Simulation summary

Calculations on V_Si near the interface of HfO₂ over SiO₂ on Si(110) (SiO₂/Si(110) interface 1 at the upper face of the Si, 4.4 Å deep in Si, site with Si coordination number 4) with TASK (remark: one site in one model; a nearby site is lower; a lower state of another sort isn't counted; the same calculation in HSE06 missed its lab check) yield a transition level above valence band of Si (0/-1) of 0.53 eV and a transition level above valence band of Si (-1/-2) of 0.81 eV.

Calculations on a silicon vacancy close to the Si(111)/SiO₂ interface (Δz = 8.0 Å into Si from interface 1, site with coordination 4 (all Si)) with HISS (remark: one site in one model; one charge is only metastable; the same calculation in HSE06 missed its lab check) yield a transition level above valence band of Si (+2/+1) of -0.01 eV.

With HISS, we obtain for a silicon vacancy close to the Si(001)/Al₂O₃ interface (4.6 Å into the Si from interface 2, the lower (001) face of Si against Al2O3, at a site bonded to 4 Si) (remark: one site in one model; one charge is only metastable; the same calculation in HSE06 missed its lab check) a transition level above valence band of Si (+2/+1) of -0.18 eV.

With r2SCAN, we obtain for a Si vacancy near the interface of Si3N4 on Si(001) (1.2 Å into the Si from interface 1) (remark: one site in one model; includes a wider rearrangement of the stack; the carrier is trapped on other atoms nearby; its rebonding leaves an atom further out short of a bond; the same calculation in HSE06 missed its lab check) a transition level above valence band of Si (0/-1) of 0.32 eV.

Calculations on an O vacancy with added H near the interface of HfO2 on Si(001) (1.1 Å into the amorphous HfO2 from interface 1, the upper (001) face of Si against HfO2) with TASK (remark: one site in one model; one charge is only metastable; the same calculation in HSE06 missed its lab check) yield a transition level above valence band of Si (+1/0) of 1.40 eV.

Calculations on an O vacancy with 2 H atoms added near the interface between Si₄O₅N₂ and Si(001) (0.3 Å from interface 1 on the amorphous Si₄O₅N₂ side) with r2SCAN (remark: one site in one model; one charge is only metastable; its depth differs with its charge; the same calculation in HSE06 missed its lab check) yield a transition level above valence band of Si (+1/0) of -1.10 eV.

With r2SCAN, we obtain for V_O near the Si₂N₂O/Si(001) interface (z = 4.0 Å into a-Si₂N₂O (z = 0 at interface 1), bonding neighbors: 2 Si) (remark: one site in one model; one charge is only metastable; the same calculation in HSE06 missed its lab check) a transition level above valence band of Si (+2/+1) of -0.07 eV, a transition level above valence band of Si (+2/0) of -0.75 eV and a transition level above valence band of Si (+1/0) of -1.44 eV.